HSE06 run on trigonal TiBe3MgB3P3O18 (space group P31c) finished: Young's modulus calculated with HSE06 = 243 GPa, HSE06 shear modulus G = 95 GPa, HSE06 bulk modulus = 183 GPa, specific stiffness (E/ρ) = 87.0 GPa cm³/g
HSE06 run on rhombohedral Mn3Mg2O8 (space group R-3m) finished: Young's modulus calculated with HSE06 = 186 GPa, HSE06 shear modulus G = 76 GPa, HSE06 bulk modulus = 111 GPa, specific stiffness (E/ρ) = 46.1 GPa cm³/g
HSE06 run on TiTa3WB5O20 (space group I41md) finished: Young's modulus calculated with HSE06 = 437 GPa, HSE06 shear modulus G = 174 GPa, bulk modulus (K) = 299 GPa
HSE06 run on hexagonal ReTaBaNaO6 (space group P63mc) finished: Young's modulus calculated with HSE06 = 205 GPa, HSE06 shear modulus G = 79 GPa, bulk modulus (K) = 162 GPa
HSE06 run on monoclinic Na3NiAsO7C (space group P21/m) finished: Young's modulus calculated with HSE06 = 73 GPa, HSE06 shear modulus G = 28 GPa, HSE06 bulk modulus = 65 GPa, specific stiffness (E/ρ) = 21.2 GPa cm³/g
HSE06 run on tetragonal VThO4 (space group I41/amd) finished: Young's modulus calculated with HSE06 = 139 GPa, HSE06 shear modulus G = 51 GPa, bulk modulus (K) = 166 GPa
HSE06 run on rhombohedral VNiO2 (space group R-3m) finished: Young's modulus calculated with HSE06 = 269 GPa, HSE06 shear modulus G = 105 GPa, bulk modulus (K) = 200 GPa
HSE06 run on triclinic AlMn3NaO8 (space group P-1) finished: Young's modulus calculated with HSE06 = 172 GPa, HSE06 shear modulus G = 66 GPa, HSE06 bulk modulus = 141 GPa, specific stiffness (E/ρ) = 39.9 GPa cm³/g
HSE06 run on tetragonal Al4GeO8 (space group P-4m2) finished: Young's modulus calculated with HSE06 = 322 GPa, HSE06 shear modulus G = 130 GPa, bulk modulus (K) = 206 GPa
HSE06 run on agricolaite (K4UO11C3) finished: Young's modulus calculated with HSE06 = 36 GPa, shear modulus = 14 GPa, bulk modulus (K) = 29 GPa, minimum single-crystal shear modulus G_min = 10.2 GPa, ratio of minimum linear compressibility to volume compressibility = 19.2 %
HSE06 run on La4BeAl2SiO12 (space group I4/mmm) finished: Young's modulus calculated with HSE06 = 333 GPa, HSE06 shear modulus G = 135 GPa, bulk modulus (K) = 211 GPa